Computed values

Rb3Mg2ICl6 (space group #139) was studied in r2SCAN+rVV10, where its E_form equals -2.17 eV per atom.
SbTe2 (space group #164) was studied in rev-vdW-DF2, where its E_form equals -0.04 eV per atom.
Within r2SCAN meta-GGA, Y3ThN3F2 (space group #160) is found to have an E_form of -2.57 eV per atom.
Within r2SCAN meta-GGA, Tl2NpO4 (space group #139) is found to have an E_form of -2.13 eV per atom.
Ga7NbO12 (space group #2) was studied in r2SCAN meta-GGA, where its E_form equals -2.10 eV per atom.
Within SCAN, Cu4Al4TeS7 (space group #1) is found to have an E_form of -0.86 eV per atom.
CsAg2I3 (space group #115) was studied in r2SCAN+rVV10, where its E_form equals -0.77 eV per atom.
In the lab, Sc2S3 (Fddd) shows a formation enthalpy of -1171.5 kJ/mol (298 K). Sc2S3 (space group #166) was studied in r2SCAN+D4, where its E_form equals -2.15 eV per atom.